Computed values

| compound | space group | system | method | remark | substitution energy [eV] |
|---|---|---|---|---|---|
| Nb3HfO6 | R-3, rhombohedral | La at the Hf position, 1 in 4 | DFT-PBEsol | doubtful: two programs disagree under PBEsol | 1.51 |
| CaNb2Ir2 | I4/mmm | Sc substituting for Nb, 1 in 10 | vdW-DF2 | - | -1.09 |